Computed values

Crystal & Case & Method & Remark & Result \\
\hline
amorphous SiO2 with 4.1 × 10¹⁴ F atoms/cm² & etch step (*O)2SiF2 + CF4(g) → (*O)SiF3 + *OCF3 (CF4 breaking the Si-O back bond; once the site has reacted with 1 HF), reacting Si: initial d(Si-F) = 1.56, 1.57 Å, d(Si-O) = 1.60, 1.60 Å, 1.60 Å bond broken, 1.45 nm² supercell & transition-state theory on HSE06-D3(BJ)//r2SCAN+rVV10 with a CCSD(T) cluster correction & r2SCAN+rVV10 missed its lab check on barriers; one patch of a glass that a learned potential made; one site of one small amorphous model; the surface is metastable, as it has a lower form & log10 of the forward rate per vacant site (s⁻¹) from the gas at a reactant partial pressure of 1 Torr and 25 °C -55.3; log10 of the forward rate per vacant site (s⁻¹) from the gas at a reactant partial pressure of 1 Torr and 250 °C -30.8; log10 of the forward rate per vacant site (s⁻¹) from the gas at a reactant partial pressure of 1 Torr and 600 °C -17.6; log10 of the rate constant in s⁻¹ for reaction from the adsorbed state at 25 °C -47.5; log10 of the rate constant in s⁻¹ for reaction from the adsorbed state at 250 °C -22.1 \\
β-Si3N4(0001) with a mixed termination of 6.0 NH and 6.0 Cl per nm² & etch step (*N)2(*NH)SiCl + H2O(g) → (*N)(*NH)SiCl(OH) + *NH (H2O breaking the Si-N back bond (to *N)), 1.50 nm² surface cell & transition-state theory on RPBE//r2SCAN+rVV10 & r2SCAN+rVV10 missed its lab check on barriers & log10 of the forward rate per vacant site (s⁻¹) from the gas at a reactant partial pressure of 1 Torr and 25 °C -45.6; log10 of the forward rate per vacant site (s⁻¹) from the gas at a reactant partial pressure of 1 Torr and 250 °C -25.3; log10 of the forward rate per vacant site (s⁻¹) from the gas at a reactant partial pressure of 1 Torr and 600 °C -14.3 \\
Ge(100)-(2×1)-H with singly H-terminated dimer atoms & reaction Ge-H* + Si2Cl6 → Ge-Cl* + SiH(SiCl3)Cl2 (ligand's swap with surface hydrogen; SiCl3 = trichlorosilyl), 1.28 nm² surface cell & transition-state theory on HSE06-D3(BJ)//r2SCAN+rVV10 with a ωB97M-V cluster correction & not checked against measurements & log10 of the rate in s⁻¹ per unoccupied site for gas-phase reactant at 1 Torr crossing the barrier at 100 °C -11.1; log10 of the rate in s⁻¹ per unoccupied site for gas-phase reactant at 1 Torr crossing the barrier at 200 °C -8.6; log10 of the rate in s⁻¹ per unoccupied site for gas-phase reactant at 1 Torr crossing the barrier at 300 °C -7.0; log10 of the rate in s⁻¹ per unoccupied site for gas-phase reactant at 1 Torr crossing the barrier at 400 °C -5.9; log10 of the rate constant in s⁻¹ from the adsorbed state at 100 °C -7.4; log10 of the rate constant in s⁻¹ from the adsorbed state at 200 °C -3.1 \\
Si(110) surface with each topmost Si atom bonded to one H atom & etch step (*Si)(*SiH)2SiBr + HBr(g) → (*SiH)2SiBr2 + *SiH (HBr breaking the Si-Si back bond), 1.25 nm² surface cell & transition-state theory on HSE06-D3(BJ)//r2SCAN+rVV10 with a CCSD(T) cluster correction & r2SCAN+rVV10 missed its lab check on barriers & log10 of the forward rate per vacant site (s⁻¹) from the gas at a reactant partial pressure of 1 Torr and 25 °C -36.6; log10 of the forward rate per vacant site (s⁻¹) from the gas at a reactant partial pressure of 1 Torr and 250 °C -19.4; log10 of the forward rate per vacant site (s⁻¹) from the gas at a reactant partial pressure of 1 Torr and 600 °C -10.2; log10 of the rate constant in s⁻¹ for reaction from the adsorbed state at 25 °C -30.0; log10 of the rate constant in s⁻¹ for reaction from the adsorbed state at 250 °C -11.7 \\